Calculated properties

| compound | space group | system | method | result |
|---|---|---|---|---|
| NiO2 | R-3m | - | r2SCAN meta-GGA | crystal density 4.89 g/cm³; cohesive energy 4.33 eV atom⁻¹ |
| cubic copper tin sulfide Cu7SnS8(110) surface | F-43m, No. 216 | - | r2SCAN meta-GGA | work function φ 5.72 eV |
| monoclinic tantalum selenide TaSe3 | P21/m, No. 11 | wavelength: 633, thickness: 10 | r2SCAN meta-GGA | lowest of the three principal plasma energies 0.47 eV; ωp,mid/ωp,max (principal values) 0.42; spectral reflectance at 633 nm 40 %; plasmonic quality factor −ε1/ε2 at 633 nm 0.00; CIE L* 70; a* -1 |
| rhombohedral thallium bismuth selenide TlBiSe2 | R-3m, No. 166 | temperature: 600, bands: hse06, carriers: electrons, doping: 19 | AMSET without the carriers' screening of phonons (r2SCAN's bands fitted to HSE06's, with spin-orbit coupling) | n-type Seebeck coefficient S (10¹⁹ cm⁻³, 600 K, AMSET) -225 uV/K; n-type PF_max at 600 K calculated with AMSET 13.6 μW/(cm K²); AMSET-calculated best-axis power factor (PF) at 600 K, maximized over electron concentration 13.7 μW/(cm K²); AMSET peak σS² along the most favourable axis divided by σS² along the least favourable axis at equal n-type doping and 600 K 1.0; zT_max (n-type, 600 K, assumed κ_lat) 0.43 |